crystal	space group	system	theory	remark	result
Sn₅PoTe₄ (112)	I4/m, no. 87	-	r2SCAN+rVV10	-	surface energy γ 0.37 J/m²
β-PbO₂ (110)	P4₂/mnm, no. 136	-	r2SCAN meta-GGA	-	surface energy γ 0.81 J/m²
RbNaSn2Sb2	P3m1	temperature: 300	Boltzmann equation in r2SCAN+rVV10	-	direction-averaged lattice contribution to the thermal conductivity at room temperature from Boltzmann transport theory at the r2SCAN level 1.22 W/mK; lowest principal lattice thermal conductivity at room temperature from the phonon Boltzmann equation with r2SCAN force constants 0.75 W/mK; κ_L,max/κ_L,min at room temperature (r2SCAN, BTE) 1.95; average relative linewidth ⟨Γ/ω⟩ at room temperature from the r2SCAN phonon Boltzmann equation 3.65 %; fraction of the phonon thermal conductivity carried by interband tunneling at room temperature (r2SCAN BTE) 6.48 %
Ca₂CoMnN₂ (112)	P4₂/mnm, no. 136	-	r2SCAN meta-GGA	-	surface energy γ 1.10 J/m²
La3Au3Bi4	I-43d	temperature: 300, bands: hse06, carriers: holes, doping: 19	AMSET without the carriers' screening of phonons (r2SCAN's bands fitted to HSE06's, with spin-orbit coupling)	-	p-type carrier mobility at room temperature computed with AMSET 121 cm²/Vs; AMSET hole mobility along the second-best axis at room temperature 121 cm²/Vs; fraction of hole scattering due to polar phonons in the pure crystal at room temperature 94 %; Fröhlich scattering rate for holes in the pristine material at room temperature 13.5 per ps; hole mobility at p = 10¹⁹ cm⁻³ and 300 K (AMSET) 87 cm²/Vs; electrical conductivity σ computed with AMSET for 10¹⁹ cm⁻³ hole doping at room temperature 140 S/cm
Ta₂Co₂₁B₆	Fm3̄m, no. 225	-	r2SCAN meta-GGA	-	net magnetization 0.86 μB/atom
MgSiN2	P41212	-	r2SCAN meta-GGA	-	net magnetization 0.00 μB/atom
Ba₁₃Sn₅Te₁₂	P3̄m1, no. 164	-	DFT (PBEsol)	-	atomic volume 39.7 A^3/atom
Li5Si2B12	P-1	-	r2SCAN meta-GGA	-	TDDFT absorption depth at 30.4 nm 95.3 nm; TDDFT absorption depth at 58.4 nm 18.7 nm; TDDFT reflectance at 30.4 nm 0.35 %; TDDFT reflectance at 58.4 nm 10.6 %
ScZr7Ru	R3	(10-10) surface	r2SCAN meta-GGA	-	surface energy γ 1.66 J/m²
LiBeN	P6₃/mmc, no. 194	-	HSE06+D3	-	formation energy -1.00 eV per atom
CaNi₂O₄ (100)	P2₁/m, no. 11	-	r2SCAN meta-GGA	may be polar	surface energy γ 1.18 J/m²